Computed values

- bare tungsten(110), reaction Ru(EtCp)(NC4H4) → C11H12NRu* + H* (by C-H scission; Ru(EtCp)(NC4H4) = (ethylcyclopentadienyl)(pyrrolyl)ruthenium), 1.13 nm² cell, gas at 10 Pa: transition-state theory on r²SCAN+rVV10 (remark: this method missed its lab check on sticking probabilities; with estimated vibrations) log10 of the rate constant of the reverse reaction in s⁻¹ at 250 °C 5.1, log10 of the reactive sticking coefficient at 250 °C 0.0